First-principles data

| compound | symmetry | case | functional | remark | energy of the lowest-lying plasmon mode for the most conducting or the mean polarization [eV] |
|---|---|---|---|---|---|
| BaMgTa₂O₆ | #146 | wavelength: 633, thickness: 200 | PBEsol, for the best-conducting or the mean polarisation | above a zero of ε1 at 1.98 eV that is too damped to count | 13.51 |